Calculated properties

optB86b-vdW predicts that La2FeIr4Ga3 in P-4m2 (remark: not the ground state) has a calculated E<sub>gap</sub> of 0.00 eV.
DFT-LDA gives PtSi<sub>2</sub>O<sub>4</sub> in P2<sub>1</sub>/c (-2% uniaxial strain along [100]) a calculated E<sub>gap</sub> of 0.56 eV.
B3PW91 predicts that B<sub>2</sub>PN in P-6m2 (Pmm2 order with 0% unlike pairs) has a calculated E<sub>gap</sub> of 1.11 eV.
r²SCAN gives Sc<sub>3</sub>Ag<sub>2</sub>Si<sub>4</sub> in C2/m a calculated E<sub>gap</sub> of 0.00 eV.
WC gives Cr<sub>4</sub>AlGa in P4/nmm a calculated E<sub>gap</sub> of 0.00 eV.
HSE predicts that Rb<sub>2</sub>InBiCl<sub>6</sub> in Fm-3m has a calculated E<sub>gap</sub> of 1.82 eV.
HSEsol gives ZrCoNiCu in Pmmm a calculated E<sub>gap</sub> of 0.00 eV.
HSE12s predicts that Ti2NbVO8F2 in Cm (on the lattice of Zr2NbVO8F2) has a calculated E<sub>gap</sub> of 4.11 eV.